We ran BEEF-vdW on a neutral molybdenum vacancy defect (Vac_{Mo}) (site 3 of 4) in ordered W0.6875Mo0.3125 (space group Pm, no. 6) (supercell size: 32 atoms, chemical potential limit: W-rich) (remark: doubtful: it includes the strain energy of another functional's geometry) and found that its E_f is 3.28 eV.

When Rh3Pt13 (space group Amm2) is calculated with vdW-DF, the density of states within about 0.4 eV of the Fermi energy is 1.606 states/eV per atom.

When the (110) surface of MgIrAgIn (space group F-43m) (9.1 Å film) is calculated with DFT (LDA) (remark: doubtful: it includes the strain energy of another functional's geometry), the surface energy per unit area is 1.25 J m⁻².

We ran DD-PBE0+SOC on a neutral tellurium vacancy defect (Vac_{Te}) (3-fold site) in Rb2SnZn2Te4 (space group P-1, no. 2) (27 atoms per supercell) and found that its calculated widest band gap in the vicinity of the Fermi level is 0.831 eV and its calculated HOMO-LUMO gap is 0.831 eV.

When CsK3Au4 (space group Im-3m) is calculated with PET-OMAD-S+D3(BJ) (machine-learned potential), the bulk modulus B0 is 23 GPa.

We ran r2SCAN+SOC on a neutral sulfur vacancy defect (Vac_{S}) (site 4 of 4) in Zr2NbMoS8 (space group Imm2, no. 44) (24 atoms per supercell) and found that its density of states within about 0.4 eV of the Fermi energy is 0.409 states/eV per atom.

When hafnium at the titanium position (Hf_{Ti}) (next to 4 Co, 6 Ti and 4 W) in Ti4WCo3 (space group P4/mmm, no. 123) (site fraction 1/16) is calculated with DFT-r2SCAN, the lattice parameter a is 3.046 Å, the lattice parameter c is 11.94 Å, the average distance from the dopant site to its 14 nearest neighbors is 2.869 Å and the change in cell volume per atom is 1.194 %.

We ran vdW-DF-cx on Sc3Cu2Zn (space group P4/mmm, no. 123) and found that its density of states within about 0.4 eV of the Fermi energy is 0.847 states/eV per atom.

When Ti2Pt2CoCu3 (space group Pm, no. 6) is calculated with DFT-PBEsol, the calculated Eg is 0.00 eV.

We ran DFT-r2SCAN on oxygen at the nitrogen position (O_{N}) in TiZrCN (space group R3m, no. 160) (site fraction 1/7) and found that its lattice parameter a is 3.170 Å, its lattice parameter c is 15.52 Å, its average distance from the dopant site to its 6 nearest neighbors is 2.309 Å and its change in cell volume per atom is 0.181 %.

When a neutral iron vacancy defect (Vac_{Fe}) in HfFe2Ge (space group Fm-3m, no. 225) (32 atoms per supercell) is calculated with DFT-r2SCAN (remark: doubtful), the total spin magnetic moment of the cell is 4 μ_B and the maximum site-projected spin moment is 2.627 μ_B.

We ran vdW-DF-C09 on a neutral germanium vacancy defect (Vac_{Ge}) in LaNiGe (space group P4/nmm, no. 129) (24-atom supercell, referenced to the pure elements) (remark: doubtful: it includes the strain energy of another functional's geometry) and found that its E_f is 3.18 eV.

When Y4Al2O(100) surface (space group I4/mmm, no. 139) (d_slab = 6.8 Å) is calculated with SOGGA, the WF is 2.91 eV.

When cadmium at the palladium position (Cd_{Pd}) in Pd3In (space group Pm-3m, no. 221) (site fraction 1/24) is calculated with optB88-vdW (remark: doubtful: it includes the strain energy of another functional's geometry), the energy of substitution is -0.43 eV.

When Y3RuAu2 (space group P4/mmm, no. 123) is calculated with PET-OMat-S (machine-learned potential), the G_VRH is 36.02 GPa, the E_VRH is 95.49 GPa, the c11 is 142.8 GPa, the c12 is 64.66 GPa, the c13 is 67.91 GPa and the c33 is 134.4 GPa.

When a neutral silicon vacancy defect (Vac_{Si}) in ordered TiSi0.5Ge1.5 (space group C222, no. 21) (36 atoms per supercell) is calculated with DFT-HSE06, the density of states within about 0.4 eV of the Fermi energy is 0.359 states/eV per atom.